{"compound": "Ru", "space_group": "P6₃/mmc, hexagonal", "system": "ordered alloy with Te substituting for 1 of 16 Ru atoms, neutral Ru₁₅Te supercell, space group P-6m2, uniaxial tension along [0001], all other stress components relaxed", "method": "r²SCAN", "remark": "run without spin, though a magnetic state lies lower at the highest stress", "d(Ru–Ru) (most elongated Ru–Ru bond, tensile strain ε = 10%) [Å]": 2.990, "d(Ru–Ru) (most elongated Ru–Ru bond, tensile strain ε = 11.2%) [Å]": 3.031, "d(Ru–Ru) (most elongated Ru–Ru bond, tensile strain ε = 12.5%) [Å]": 3.084, "d(Ru–Ru) (most elongated Ru–Ru bond, tensile strain ε = 15%) [Å]": 3.183}